According to DFT (PBE), the (100) surface of RuNiGe2 in P21 (9.4 Å film) has a surface energy per unit area of 1.40 J m⁻². According to LAK, the (11-20) surface of SnGe2S3 in P3m1 (7.7 Å film) (remark: doubtful: it includes the strain energy of another functional's geometry) has a surface energy per unit area of -0.21 J m⁻². At the DFT-LDA level, a (11-20)-oriented surface of HT-LiCoO2 (8.5 Å film) (remark: doubtful: it includes the strain energy of another functional's geometry) shows a surface energy per unit area of 2.48 J m⁻². At the revPBE level, a (100)-oriented surface of PtCuAl4 in I422 (9.1 Å film) (remark: doubtful: it includes the strain energy of another functional's geometry) shows a surface energy per unit area of 1.44 J m⁻². According to DFT (PBE), a (010)-oriented surface of CrB-type YGe in Cmcm (16.1 Å film) has a surface energy per unit area of 0.95 J m⁻². According to DFT (PBE), a (001)-oriented surface of rock-salt InAs in Fm-3m (14.4 Å film) has a surface energy per unit area of 0.31 J m⁻². As measured, InAs (F-43m) has a surface energy of 0.43 J/m² (single crystal, (110) face, indentation). According to DFT (PBE), a (0001)-oriented surface of hcp Pb (5.8 Å film) has a surface energy per unit area of 0.20 J m⁻². In experiments on Pb (Fm-3m), the mean surface energy is 0.62 J/m² (high temperature, printed temperature unit doubtful). According to MACE-MPA-0 (machine-learned potential), the (101) surface of CuAl2-type CrSb2 in I4/mcm (8.6 Å film) has a surface energy per unit area of 0.46 J m⁻². At the MACE-MPA-0 (machine-learned potential) level, a (001)-oriented surface of IrCoSi2 in P21 (13.9 Å film) shows a surface energy per unit area of 1.70 J m⁻². At the optB86b-vdW level, a (100)-oriented surface of FeB-type TiSi (6.5 Å film) (remark: doubtful: it includes the strain energy of another functional's geometry) shows a surface energy per unit area of 2.63 J m⁻². At the AM05 level, a (001)-oriented surface of alpha-PbF2 (3.9 Å film) shows a surface energy per unit area of 0.23 J m⁻². According to vdW-DF-cx, a (11-20)-oriented surface of Ga3As2Sb in P3m1 (4.1 Å film) (remark: doubtful: it includes the strain energy of another functional's geometry) has a surface energy per unit area of 0.57 J m⁻². At the revPBE level, a (11-20)-oriented surface of PbSnSSe in R3m (8.4 Å film) (remark: doubtful: it includes the strain energy of another functional's geometry) shows a surface energy per unit area of 0.09 J m⁻². At the DFT-LDA level, the (001) surface of Co3Se4 in C2/m (5.3 Å film) (remark: doubtful: it includes the strain energy of another functional's geometry) shows a surface energy per unit area of 1.16 J m⁻². According to DFT (PBEsol), a (010)-oriented surface of Cd5HgSe3Te3 in Cm (13.4 Å film) has a surface energy per unit area of 0.27 J m⁻². According to DFT-LDA, a (010)-oriented surface of TiNbMo2 in Imm2 (6.6 Å film) has a surface energy per unit area of 2.99 J m⁻².